According to PBEsol, a neutral v_{La} center (site 2 of 2) in lanthanum titanium aluminum oxide (La3TiAl2O9) (space group Cmmm, no. 65) (30-atom simulation cell) has an electronic density of states near the Fermi level (within about 0.4 eV) of 0.403 states/eV per atom, a M_tot per cell of 0.000 Bohr magnetons and a largest single-site spin moment (m_max) of 0.000 Bohr magnetons.
According to HSEsol, As substituting for Cu in Cu2Al3 (space group P-3m1) (1 in 12) has an electronic density of states near the Fermi level (within about 0.4 eV) of 0.222 states/eV per atom.
According to PBEsol, LaAgSb2 (space group P4/nmm) (remark: doubtful) has an electronic density of states near the Fermi level (within about 0.4 eV) of 0.287 states/eV per atom.
At the r²SCAN level, NbMo3 intermetallic (space group Immm, no. 71) shows an electronic density of states near the Fermi level (within about 0.4 eV) of 0.495 states/eV per atom.
According to PBEsol, Co6Ga5Al intermetallic (space group Cmmm, no. 65) has an electronic density of states near the Fermi level (within about 0.4 eV) of 0.603 states/eV per atom, an arithmetic mean of the Voigt and Reuss shear moduli of 82.31 GPa, a Hill-averaged Young's modulus of 217.2 GPa, a νH of 0.319, a longitudinal sound speed in the polycrystalline material of 5.923 km/s and a vt (polycrystal) of 3.051 km/s.
At the PBEsol level, Mg5Rh6Cu intermetallic (space group C2/m, no. 12) shows an electronic density of states near the Fermi level (within about 0.4 eV) of 0.923 states/eV per atom.
According to mBEEF, RhCu intermetallic (space group P4/nmm, no. 129) has an electronic density of states near the Fermi level (within about 0.4 eV) of 0.896 states/eV per atom.
According to HSE12s, a neutral Mg_{In} center in Mg3RhPt2In3 intermetallic (space group P31m, no. 157) (54-atom simulation cell) has an electronic density of states near the Fermi level (within about 0.4 eV) of 0.349 states/eV per atom.
According to HISS, a neutral B_{i} center in Ta7Cr intermetallic (space group R-3m, no. 166) (32-atom simulation cell) has an electronic density of states near the Fermi level (within about 0.4 eV) of 0.836 states/eV per atom.
At the LDA level, C15 NbCo2 (space group Fd-3m) shows an electronic density of states near the Fermi level (within about 0.4 eV) of 1.546 states/eV per atom.
According to MS1, a Pb_{Sn} center (site 1 of 2) in In5Sn3 intermetallic (space group P4/mmm, no. 123) (Pb doping level: 16.7%) has an electronic density of states near the Fermi level (within about 0.4 eV) of 0.476 states/eV per atom.
At the PBEsol level, a Sn_{Ga} center (12-fold site) in ScPt2Ga7 intermetallic (space group Fmmm, no. 69) (1 of 21 replaced) shows an electronic density of states near the Fermi level (within about 0.4 eV) of 0.280 states/eV per atom.
At the HISS level, a Pd_{Ni} center in Heusler Ni2MgSb (1 of 16 replaced) shows an electronic density of states near the Fermi level (within about 0.4 eV) of 0.275 states/eV per atom.
According to SCAN+rVV10, an Ag_{Au} center (8-fold site) in MgAu6 intermetallic (space group P4/mmm, no. 123) (1 of 24 replaced) has an electronic density of states near the Fermi level (within about 0.4 eV) of 0.267 states/eV per atom.
At the N12 level, Ni substituting for Ir in Hf2MnIr (space group P4/mmm) (1 in 8) shows an electronic density of states near the Fermi level (within about 0.4 eV) of 0.498 states/eV per atom.
At the r2SCAN+SOC level, a Li_{Ag} center (next to 9 Ag and 1 Sc) in ScAg5 intermetallic (space group P4/mmm, no. 123) (1 of 20 replaced) shows an electronic density of states near the Fermi level (within about 0.4 eV) of 0.415 states/eV per atom.
At the r2SCAN+SOC level, BaRhPt2Ga4 intermetallic (space group R-3m, no. 166) shows an electronic density of states near the Fermi level (within about 0.4 eV) of 0.391 states/eV per atom.
At the PBEsol level, a Hf_{Sc} center in ScMn2Ga4 intermetallic (space group I4/mmm, no. 139) (1 of 4 replaced) shows an electronic density of states near the Fermi level (within about 0.4 eV) of 0.583 states/eV per atom, a DOS spin polarization near EF of 6.85 %, a M_tot per cell of 14.83 Bohr magnetons and a largest single-site spin moment (m_max) of 2.108 Bohr magnetons.
According to LDA, a Bi_{Pt} center (site 2 of 2) in zirconium tantalum platinum selenide (ZrTa2Pt2Se10) (space group P3m1, no. 156) (1 of 6 replaced) has an electronic density of states near the Fermi level (within about 0.4 eV) of 0.362 states/eV per atom.
According to r²SCAN, a neutral As vacancy (next to 2 La and 4 Y) in LaY3As4 (space group Cmmm) (48-atom cell) has an electronic density of states near the Fermi level (within about 0.4 eV) of 0.167 states/eV per atom.
At the r²SCAN level, a Zn_{Ag} center in V3Ag2S6Te (space group P-62m, no. 189) (1 of 6 replaced) shows an electronic density of states near the Fermi level (within about 0.4 eV) of 0.357 states/eV per atom.
At the r²SCAN level, Ge substituting for Ga (site 3 of 5) in Ba2Ga7Sn (space group C222) (1 in 21) shows an electronic density of states near the Fermi level (within about 0.4 eV) of 0.260 states/eV per atom.
At the PBEsol level, a neutral Pd vacancy (site 4 of 4) in MgPd9Cu2 (space group P4/mmm) (48-atom cell) shows an electronic density of states near the Fermi level (within about 0.4 eV) of 0.906 states/eV per atom.
At the r²SCAN level, Au7GaSn2Sb2 (space group I4/mmm) shows an electronic density of states near the Fermi level (within about 0.4 eV) of 0.420 states/eV per atom.